DFT results

crystal  symmetry  system  theory  remark  result
PbSi<sub>2</sub>C<sub>3</sub>  P3m1  neutral carbon-site vacancy (site 4 of 6), 36-atom cell, from the pure elements  DFT (r2SCAN)  -  formation energy 4.2 eV
Hf5PtZn4  P4/mmm  Hg substituting for Zn (next to 8 Hf, 1 Pt and 5 Zn), 1 in 16  hybrid DFT (HSE06)  doubtful: it includes the strain energy of another functional's geometry  energy of substitution 0.5 eV
Mo<sub>4</sub>C<sub>3</sub>  R3m  (11-20) surface, 7.5 Å film  DFT (PBEsol)  -  vacuum work function 4.4 eV
CmPd<sub>3</sub>  Pm-3m  -  OFR2  not the ground state; doubtful: it includes the strain energy of another functional's geometry  formation energy per atom -0.8 eV atom⁻¹
ordered Hf<sub>0.25</sub>Zr<sub>0.75</sub>S<sub>2</sub>  P2/m  nanosheet, 2 layers  DFT (PBEsol)  doubtful  m<sub>e</sub>* 0.49 m_e
MgScAu2  P63/mmc  (11-20) surface, 11.3 Å film  vdW-DF2  doubtful: it includes the strain energy of another functional's geometry  surface formation energy 1.1 J/m²
vacancy-ordered double perovskite Cs2TeCl6  Fm-3m  (111) surface, 18.1 Å film  DFT (r2SCAN)  -  surface formation energy 0.1 J/m²
TaMnGe  P-62m  (10-10) surface, 22.2 Å film  HSE12s  doubtful: the result may owe much to the strain of another method's geometry  net magnetic moment μ 1.0 μB per atom
Sn<sub>3</sub>ZnMgO<sub>8</sub>  Cm  neutral oxygen-site vacancy (site 1 of 6), 26-atom cell, from the pure elements  r2SCAN+D3(BJ)  -  formation energy 4.4 eV
Al<sub>2</sub>PN  Cm  (010) surface, 10.4 Å film  DFT (PBEsol)  -  surface formation energy 1.1 J/m²
Pt<sub>4</sub>LaCa  F-43m  neutral calcium-site vacancy, 24-atom cell, from the pure elements  MACE-MPA-0 (machine-learned potential)  -  formation energy 1.6 eV
ZrTa4C5  I4/mmm  neutral Ta vacancy (site 1 of 2), 50-atom cell  r2SCAN+SOC  -  DOS near E<sub>F</sub> (about ±0.4 eV) 0.256 states/eV per atom
Al<sub>2</sub>Ga<sub>4</sub>N<sub>3</sub>P<sub>3</sub>  R3  -  hybrid DFT (HSE06)  -  calculated band gap E<sub>g</sub> 0.0 eV
SnLa<sub>2</sub>BaO<sub>6</sub>  P2<sub>1</sub>/c  -  PBEsol+D3  -  calculated widest DOS gap near the Fermi level E<sub>F</sub> 3.441 eV; calculated E<sub>gap</sub> (HOMO-LUMO) 3.441 eV
Mn<sub>4</sub>GeS<sub>8</sub>  F-43m  (001) surface, 13.9 Å film  r2SCAN+rVV10  -  net magnetic moment μ 1.2 μB per atom
AlPt13Pd2  P4/mmm  far pair  hybrid DFT (HSE06)  doubtful: it includes the strain energy of another functional's geometry  pair interaction energy E<sub>int</sub> (negative values indicate attraction) 0.433 eV
Zn<sub>2</sub>CaRb<sub>2</sub>Se<sub>4</sub>  C2/m  (010) surface, 8.2 Å film  BEEF-vdW  -  IP 4.4 eV
In<sub>5</sub>Ag<sub>4</sub>  -  film with its surfaces parallel to the (100) planes, about 10 Å thick  DFT (r2SCAN)  -  vacuum work function 4.1 eV
D019 SnFe<sub>3</sub>  -  chromium-on-iron substitution, 1 in 18  PET-OMat-S (machine-learned potential)  -  energy of substitution 0.6 eV
Ga<sub>2</sub>In<sub>2</sub>IrSr  Pmma  neutral iridium self-interstitial, 24-atom cell, from the pure elements  BLYP  doubtful: it includes the strain energy of another functional's geometry  formation energy 1.3 eV
ordered InP<sub>0.375</sub>As<sub>0.625</sub>  P3m1  aluminum-on-indium substitution (site 3 of 8), 1 in 24  DFT (PBEsol)  -  energy of substitution -0.5 eV
Sr2ScAgTe4  P2/m  -  hybrid DFT (HSE06)  -  bulk modulus 43 GPa
Te<sub>2</sub>P<sub>2</sub>S  C2/m  -  r2SCAN+D3(BJ)  -  Hill shear modulus 26.05 GPa; aggregate Young's modulus Y (VRH) 64.05 GPa; isotropic Poisson ratio (VRH) 0.229
Ru3Ir  P-6m2  (11-20) surface, 5.4 Å film  vdW-DF-cx  -  calculated band gap E<sub>g</sub> 0.0 eV
HgI<sub>2</sub>  -  cadmium-on-mercury substitution in a sheet, 1 in 8  HSEsol  -  calculated widest DOS gap near the Fermi level E<sub>F</sub> 3.029 eV; calculated E<sub>gap</sub> (HOMO-LUMO) 3.029 eV
AuNi<sub>2</sub>Se<sub>3</sub>  P-3m1  silver-on-gold substitution, 1 in 6  DFT (PBEsol)  -  DOS near E<sub>F</sub> (about ±0.4 eV) 0.399 states/eV per atom
CuPt<sub>3</sub>  C2/m  -  DFT (PBEsol)  -  DOS near E<sub>F</sub> (about ±0.4 eV) 1.080 states/eV per atom
In<sub>6</sub>Ni<sub>3</sub>Pd  P3m1  neutral carbon at an interstitial site, 30-atom cell, from the pure elements  r2SCAN+rVV10+SOC  doubtful  formation energy 3.6 eV
CuAu<sub>2</sub>  I4/mmm  gallium-on-gold substitution, 1 in 18  PBEsol+D3(BJ)-ATM  -  energy of substitution -0.3 eV
rock salt SrO  -  lead-on-strontium substitution, 1 in 16  DFT (LDA)  doubtful: it includes the strain energy of another functional's geometry  energy of substitution 3.6 eV
SnNb<sub>8</sub>  I4/mmm  (110) surface, 13.9 Å film  DFT (r2SCAN)  -  surface formation energy 2.6 J/m²
ordered Ga<sub>0.625</sub>Al<sub>0.375</sub>Sb  Cm  selenium-on-antimony substitution (site 2 of 8), 1 in 24  hybrid DFT (HSE06)  -  calculated widest DOS gap near the Fermi level E<sub>F</sub> 0.364 eV; calculated E<sub>gap</sub> (HOMO-LUMO) 0.000 eV